We ran DFT-HSE06 on BaSr7Sn16 (Pm) and found that its formation energy from the elements is -0.5 eV/atom.
We ran DFT-HSE06 on trigonal ordered Rb0.5Li2.5Bi (#156) and found that its formation energy from the elements is -0.6 eV/atom.
When monoclinic gallium(III) telluride (#9) is calculated with PET-OMat-S (machine-learned potential), the formation energy from the elements is -0.3 eV/atom. As measured, Ga2Te3 (F-43m) has a formation enthalpy of -199 kJ/mol (298 K, calorimetry).
When tetragonal Cs2Ba2AsSb (#99) is calculated with DFT-PBEsol, the formation energy from the elements is -0.8 eV/atom.
When tetragonal Sr2LaCu (#99) is calculated with r²SCAN+SOC, the formation energy from the elements is 0.0 eV/atom.
When MgCd2Sn (P4/mmm) is calculated with WC, the formation energy from the elements is -0.1 eV/atom.
When cubic Zr6MoSn (#200) is calculated with PET-MAD-S 1.6 (machine-learned potential), the formation energy from the elements is -0.2 eV/atom.
When Ti3P4 (Pnma) is calculated with DFT-PBEsol, the formation energy from the elements is -0.9 eV/atom.
We ran MACE-MPA-0 (machine-learned potential) on monoclinic Pt3Pd6TlCd2 (#12) and found that its formation energy from the elements is -0.2 eV/atom.
We ran AM05 on VCuAu2 (I-4m2) (remark: not the ground state) and found that its formation energy from the elements is 0.1 eV/atom.
We ran rev-vdW-DF2 on tetragonal Au3GeS4 (#121) and found that its formation energy from the elements is -0.1 eV/atom.
We ran DFT-HSE06 on In2Ge2Te7 (Fd-3m) and found that its formation energy from the elements is 0.2 eV/atom.